ordered Hg₀.₂₅Zn₀.₇₅Se₀.₅Te₀.₅ (Pmm2, no. 25) was studied in HSE06@PBE, where its computed band gap equals 1.09 eV.
Within PBEsol+D3, a sheet of InSb3Te6 is found to have a computed band gap of 0.27 eV.